{"compound": "PrNdSb₂", "space_group": "R3̄m, no. 166", "method": "DFT-PBEsol", "mean linear thermal expansion coefficient at room temperature (full QHA, PBEsol) [×10⁻⁶ K⁻¹]": 10.8, "proportion of the positive thermal expansion contribution cancelled by negative-Grüneisen phonons at room temperature in PBEsol [%]": 1}
{"compound": "Th₄Si₃", "space_group": "I4̄3d, no. 220", "method": "DFT-PBEsol", "mean linear thermal expansion coefficient at room temperature (full QHA, PBEsol) [×10⁻⁶ K⁻¹]": 7.9, "proportion of the expansion from γ > 0 modes offset by γ < 0 modes at room temperature in PBEsol [%]": 0.0, "PBEsol-calculated average linear TEC mismatch with a 8 × 10⁻⁶ K⁻¹ target in the range 300–1000 K [×10⁻⁶ K⁻¹]": 0.2}
{"compound": "Ho₃InN", "space_group": "Pm3̄m, no. 221", "method": "DFT-PBEsol", "mean linear thermal expansion coefficient at room temperature (full QHA, PBEsol) [×10⁻⁶ K⁻¹]": 9.0, "proportion of the expansion from γ > 0 modes offset by γ < 0 modes at room temperature in PBEsol [%]": 0.0}
{"compound": "UPt4Ge12", "space_group": "Im-3", "method": "DFT-PBEsol", "mean linear thermal expansion coefficient at room temperature (full QHA, PBEsol) [×10⁻⁶ K⁻¹]": 11.2, "proportion of the positive thermal expansion contribution cancelled by negative-Grüneisen phonons at room temperature in PBEsol [%]": 4}
{"compound": "NbIr3", "space_group": "Pm-3m", "method": "PBEsol, fully quasi-harmonic", "mean linear thermal expansion coefficient at room temperature (full QHA, PBEsol) [×10⁻⁶ K⁻¹]": 6.3}
{"compound": "ErTl", "space_group": "Pm3̄m, no. 221", "method": "DFT-PBEsol", "mean linear thermal expansion coefficient at room temperature (full QHA, PBEsol) [×10⁻⁶ K⁻¹]": 18.7, "proportion of the expansion from γ > 0 modes offset by γ < 0 modes at room temperature in PBEsol [%]": 0.0}
{"compound": "B2 NiGa", "space_group": "Pm3̄m, no. 221", "method": "DFT-PBEsol", "mean linear thermal expansion coefficient at room temperature (full QHA, PBEsol) [×10⁻⁶ K⁻¹]": 20.0, "proportion of the expansion from γ > 0 modes offset by γ < 0 modes at room temperature in PBEsol [%]": 0.0, "measured": "linear thermal expansion coefficient 15.7 10⁻⁶/K (293 K, provisional recommended values)"}
{"compound": "Ac₄Pb₃", "space_group": "I4̄3d, no. 220", "method": "DFT-PBEsol", "mean linear thermal expansion coefficient at room temperature (full QHA, PBEsol) [×10⁻⁶ K⁻¹]": 12.6, "proportion of the expansion from γ > 0 modes offset by γ < 0 modes at room temperature in PBEsol [%]": 0.0}